Computed values

With r2SCAN, we obtain for W substituting for Mo in MoP in P3m1 (1 of 18 replaced) a lattice parameter a of 3.235 Å, a unit-cell parameter c of 3.183 Å, an average distance from the dopant site to its 6 nearest neighbors of 2.454 Å and a relative change in volume per atom of 0.016 %.